Simulation summary

perovskite SrZrO3 with 1 La for Sr and 1 Li for Sr in 8 formula units (lowest arrangement found, stress-free, space group Pm, pseudocubic axes a ≤ b ≤ c, single domain at 0 K and fixed strain) was studied in DFT (LDA) (remark: not checked against measurements; the cell is polar, so this may be a frozen ferroelectric's response), where its effective dielectric constant along the a axis over a ±1 MV/cm field range equals 35.1, its field-induced polarization along a at 1 MV/cm (stiffer sense) equals 2.97 μC/cm2, its W_st (1 MV/cm, E ∥ a, stiffer sense) equals 1.47 J/cm³, its polarization change ΔP along a under 1 MV/cm applied in the dielectrically softer sense equals 3.07 μC/cm2 and its stored energy density at 1 MV/cm along a (softer field polarity) equals 1.55 J/cm³.